## 2H-WSe2 (P63/mmc) substitutionally doped with germanium to 6.7×10²⁰ cm⁻³ (2.08% of the selenium sites), non-SOC calculation, bulk layered phase, ordered array of charge-neutral dopants, undoped lattice constants from r2SCAN+rVV10
r2SCAN on r2SCAN+rVV10 geometries results
remark: not checked against measurements; the valence band edge is ill-defined
theoretical mean energy of the Ge p level in the gap (above the valence band edge): 0.42 eV
theoretical bottom of the Ge p level in the gap (above the valence band edge): 0.36 eV
theoretical top of the Ge p level in the gap (above the valence band edge): 0.55 eV
filling of the Ge p level in the gap: 0.0 %
share on Ge of the Ge p level in the gap: 31 %